Computed values

Formula & Symmetry & Theory & E$_{f}$ [eV per atom] \\
\hline
ZrMoC & P31m & WC & -0.47 \\